Calculated properties

optB88-vdW//rev-vdW-DF2 run on SiH4(ad) → SiH3(ad) + H(ad) on NiSi(111) (Ni/Si-terminated) with dmap precoverage 1.9 nm⁻², 1.54 nm² cell, dmap: 1-dimethylamino-2-propoxide (remark: the same calculation in rev-vdW-DF2 missed its lab check on clean surfaces' barriers; the layer rearranges into a lower form than its reference; the layer has a lower arrangement that the search missed) finished: E_a of the reverse step, with the products adsorbed apart as the reference = 1.52 eV
ωB97M-V/SMD//B3LYP-D4 with 12 explicit outer waters and a learned potential's vibrations run on aqueous conversion of [Sc(C6H4O2)(H2O)4]⁺ (octahedral, singlet, ligand bound by 2 phenolic O) to [Sc(C6H4O2)(H2O)5]⁺ (capped trigonal prismatic, singlet, ligand bound by 2 phenolic O), balanced by liquid water; ligand, in any protonation state: catecholate (remark: not checked against measurements; unsure by about 10 kJ/mol) finished: standard free energy change ΔG° at 25 °C = 4.0 kJ/mol
RPBE//rev-vdW-DF2 run on Langmuir–Hinshelwood step Zn(C2H5)2* + WOF4* → Zn(C2H5)2F* + WOF3* on W(110) (remark: only an estimate, as no saddle converged; further bonds break past the saddle) finished: activation energy relative to the separately adsorbed reactants = 2.48 eV
r²SCAN+rVV10 run on β-Si3N4(0001) terminated with 6.0 NH2 and 6.0 NH groups per nm², reaction N-SiH2(NEt2)* + N2H4 → N-SiH2(NHNH2)* + HNEt2 (co-reactant's ligand exchange; following N-H* + SiH2(NEt2)2 → N-SiH2(NEt2)* + HNEt2; the grafted Si is bonded to one NH of the surface), cell area 1.50 nm² (remark: charges from the smooth valence density) finished: Bader charge on the reacting Si atom in the transition state = 2.85 e, Bader charge on the reacting H atom in the transition state = 0.49 e
harmonic transition-state theory on rev-vdW-DF2 run on loss of one I atom from adsorbed CH3CH2I to the Ir(111) surface, leaving C2H5* and I*, at a CH2CHCH2 precoverage of 2.9 per nm², supercell area of 1.03 nm² (remark: this method missed its lab check on clean surfaces' barriers; the program warned about an electronic state; the layer rearranges into a higher form than its reference, and a lower one may exist) finished: base-10 logarithm of the forward reaction rate constant in s⁻¹ at 200 °C = 7.9, base-10 logarithm of the forward reaction rate constant in s⁻¹ at 300 °C = 8.8, base-10 logarithm of the forward reaction rate constant in s⁻¹ at 400 °C = 9.5, log10 of the reverse rate constant in s⁻¹ at 300 °C, per site at unit coverages = -2.1
HSE06 at r²SCAN's lattice run on rutile O2Sn, hydrogen at an interstitial site neighboring a gallium-for-tin substitution, charge 0, Cs symmetry, local vibrational mode: the 3rd highest of 4, a bend or wag of H across its bond to O finished: wave number within the harmonic approximation = 881 cm-1
DD-PBE0 on HSE06 geometries run on InP, hydrogen at an interstitial site neighboring a silicon-for-indium substitution, charge +1, spin 1/2, about C3v symmetry, nucleus: P with 1 Si at 2.27 Å and 3 In at 2.60 to 2.64 Å, 4.43 Å from the atom with the most spin, mean of 3 alike (remark: this charge is never the stable one; the isotropic part lacks core polarization) finished: ³¹P Fermi contact hyperfine constant = 27.6 MHz, axial hyperfine parameter b of phosphorus-31 (with A∥ = a + 2b) = 11.1 MHz
r²SCAN+rVV10 run on OH-terminated m-ZrO2(001) (7.5 bridging OH nm⁻²), C atom (in C2H3O2; bonded to 3 H and C) of reacted acetic acid (split into C2H3O2 (on Zr) and H (on O)), coverage = 0.93/nm2 (remark: other products may be lower) finished: length of the C–H bond = 1.09 Å, C–C bond length = 1.50 Å, vertical distance above the highest heavy atom of the adsorbate-free surface = 2.7 Å
DFT (PBEsol) run on supported Co4 cluster on the bare (10-10) facet of ZnO in the wurtzite (B4) structure, most stable structure located, not reacted with the substrate (remark: the same calculation in r2SCAN+rVV10 missed its lab check; rests on an intact structure that is metastable against reacting with the surface; the flat form isn't level) finished: E_b/n relative to isolated adatoms (positive = attractive) = 0.79 eV, E_detach (one atom to an isolated adatom) = 1.04 eV, formation energy per atom with respect to bulk metal = 2.00 eV, per-atom atomization energy of the supported cluster, to free atoms and the bare surface = 3.82 eV, energy required to break up into separate 2- and 2-atom clusters on the surface = 1.52 eV
HSE06 ΔSCF on r²SCAN geometries run on non-crystalline In-Zn oxide of metal composition In:Zn = 2:1, O atom (neighbours Zn at 2.03 Å (which has 4 O), In at 2.17 Å (5 O), In at 2.18 Å (5 O), In at 2.31 Å (5 O)), melt-quench model no. 4, without defects (remark: not checked against measurements; a learned potential made the glass) finished: E_B(O 1s) − ⟨E_B(O 1s, defect-free film)⟩ = 0.58 eV
optB86b-vdW run on a parallel bilayer of GaS sliding from AbbA BccB to AbbA CaaC stacking, at +4% biaxial strain, sites lettered from the bottom, anions in capitals (remark: not checked against measurements) finished: formation energy of a shear domain wall within the FK model = 0.714 eV/nm, energy per unit length of a tensile strain soliton (FK model) = 1.101 eV/nm, tensile domain-wall width w from the Frenkel-Kontorova (FK) model = 5.72 nm
PW6B95-D3(BJ)//ωB97X-D3(BJ) run on gas-phase protolysis Co(EtCp)2 + CH3OH → Co(CH3O)(EtCp) + EtCpH, EtCpH: 1-ethylcyclopentadiene (remark: the same calculation in ωB97M-V missed its lab check on activation energies; the saddle lies below the separated products) finished: ΔH‡(298 K) from separated reactants on the quartet surface = 76.7 kJ/mol
r²SCAN+rVV10 run on short-circuited ZrB2/wz-Ga0.67Sc0.33N/ZrB2 heterostructure (B-terminated electrodes, all layers (0001)-oriented), film thickness: 8 cation planes, alloy order: zigzag minority-cation chains, electrodes: AlB2-type ZrB2 strained to the film, interfaces: abrupt, single domain (remark: the same calculation in HSE06 missed its lab check) finished: electron barrier height for polarization directed away from the interface = 1.27 eV, electron injection barrier at the electrode to which the polarization points = 2.27 eV, hole Schottky barrier height with polarization pointing away from the interface = 2.22 eV, hole SBH at the interface on the head side of the polarization vector = 1.23 eV
DFT (PBEsol) run on rock-salt MgO with 4 Be for Mg in 16 formula units, one quasi-random cell, (001) film clamped to the lattice of NbN, space group P1, pseudocubic axes a ≤ b (remark: not checked against measurements; the rock-salt cell is far from its ideal form; the film keeps a shear from its dopants' order) finished: unit cell parameter a = 4.369 Å, b = 4.375 Å, unit cell parameter c = 3.954 Å
rev-vdW-DF2 run on PH adsorbed on the (110) facet of tetragonal-phase MoSi2 terminated by molybdenum and silicon (remark: this method missed its lab check) finished: E_f (vs. PH3(g), H2(g)) = -1.24 eV
harmonic transition-state theory on optB88-vdW//rev-vdW-DF2 run on loss of one H atom from adsorbed (CH3)3CNH2 to the Mo(110) surface, leaving CH3C(CH2)(CH3)NH2* and H*, at a CH2CHCH2 precoverage of 2.7 per nm², supercell area of 1.12 nm² (remark: the same calculation in rev-vdW-DF2 missed its lab check on clean surfaces' barriers; any barrier to entering the layer is left out; may be too fast, as any rise to the separated fragments isn't counted) finished: log10(reaction probability per collision from the gas) at 300 °C, site blocking by the layer ignored = -1.5